DFT results

| compound | system | functional | remark | segregation energy from a substitutional site in bulk Ru (negative if bound) (most stable site) [eV] |
|---|---|---|---|---|
| tungsten at the (11$\bar{2}$3)[1$\bar{1}$00] symmetric tilt grain boundary in hcp ruthenium | Γ = 1/0.83 atoms/nm² | PBEsol | the same calculation in r2SCAN missed its lab check | -0.37 |